Calculated properties

## chalcopyrite As2BeSn [I-42d, #122], Cr_Sn defect
r2SCAN with HSE06 band edges results
(0/−) thermodynamic transition level above the valence band edge: 0.53 eV
(0/−) thermodynamic transition level below the conduction band edge: 0.80 eV
(−/2−) thermodynamic transition level above the valence band edge: 1.25 eV
(−/2−) thermodynamic transition level below the conduction band edge: 0.09 eV

## ordered Hf0.5Zr0.5O2 [Pc, #7], (Al_Zr + Ti_Hf) complex, an ordered alloy
hybrid DFT (HSE06) results
(0/−) thermodynamic transition level above the valence band edge: 0.96 eV
(0/−) thermodynamic transition level below the conduction band edge: 4.62 eV
(−/2−) thermodynamic transition level above the valence band edge: 3.95 eV
(−/2−) thermodynamic transition level below the conduction band edge: 1.63 eV
(2−/3−) thermodynamic transition level above the valence band edge: 5.19 eV
(2−/3−) thermodynamic transition level below the conduction band edge: 0.39 eV

## xenotime ErO4P, Hf_Er defect
hybrid DFT (HSE06) results
remark: 4f levels left out
(+/0) thermodynamic transition level above the valence band edge: 5.95 eV
(+/0) thermodynamic transition level below the conduction band edge: 2.13 eV
(2−/3−) thermodynamic transition level above the valence band edge: 7.28 eV
(2−/3−) thermodynamic transition level below the conduction band edge: 0.80 eV

## AlCl6I [P2_1, #4], Be_Al defect
r2SCAN+rVV10 with HSE06 band edges results
remark: further charges may be stable
(0/−) thermodynamic transition level above the valence band edge: 1.75 eV
(0/−) thermodynamic transition level below the conduction band edge: 1.67 eV

## LiNbO2 [R3m, #160], H_i defect
hybrid DFT (HSE06) results
(+/0) thermodynamic transition level above the valence band edge: 1.77 eV
(+/0) thermodynamic transition level below the conduction band edge: 0.68 eV
(0/−) thermodynamic transition level above the valence band edge: 1.98 eV
(0/−) thermodynamic transition level below the conduction band edge: 0.47 eV

## ClNbO8Pb2Se2 [P2_1, #4], Cl_O defect, site 2a at 0.33 0.51 0.76
hybrid DFT (HSE06) results
(+/−) thermodynamic transition level above the valence band edge: 2.73 eV
(+/−) thermodynamic transition level below the conduction band edge: 0.86 eV

## ordered MoSe1.5S0.5 [P3m1, #156], F_S defect
DD-RSH-CAM results
(+/0) thermodynamic transition level above the valence band edge: 0.32 eV
(+/0) thermodynamic transition level below the conduction band edge: 0.90 eV

## ordered Mg0.25Zn0.75O [Cm, #8], F_O defect, site 2a at 0.56 0 0.22
hybrid DFT (HSE06) results
(+/0) thermodynamic transition level above the valence band edge: 3.02 eV
(+/0) thermodynamic transition level below the conduction band edge: 0.05 eV

## Cd4Se3S [Pmn21], N on S's site
r2SCAN+rVV10 with HSE06 band edges results
remark: further charges may be stable
(0/−) thermodynamic transition level above the valence band edge: 0.45 eV
(0/−) thermodynamic transition level below the conduction band edge: 1.28 eV

## CaF2 [Fm-3m, #225], (Y_Ca + Y_Ca) complex
DFT (r2SCAN) results
remark: the host may rearrange around Y_Ca–Y_Ca(-1); the host may rearrange around Y_Ca–Y_Ca(-2)
(−/2−) thermodynamic transition level above the valence band edge: 8.25 eV

## WSeS [P-3m1], S on W's site
r2SCAN+rVV10 with HSE06 band edges results
(0/−) thermodynamic transition level above the valence band edge: 0.76 eV
(0/−) thermodynamic transition level below the conduction band edge: 0.63 eV
(−/2−) thermodynamic transition level above the valence band edge: 1.34 eV
(−/2−) thermodynamic transition level below the conduction band edge: 0.05 eV

## Cu2S2SeSi [Imm2, #44], Si_Cu defect
r2SCAN with HSE06 band edges results
remark: further charges may be stable
(3+/+) thermodynamic transition level above the valence band edge: 0.12 eV
(3+/+) thermodynamic transition level below the conduction band edge: 1.14 eV
(+/0) thermodynamic transition level above the valence band edge: 1.04 eV
(+/0) thermodynamic transition level below the conduction band edge: 0.23 eV
(0/−) thermodynamic transition level above the valence band edge: 1.08 eV
(0/−) thermodynamic transition level below the conduction band edge: 0.19 eV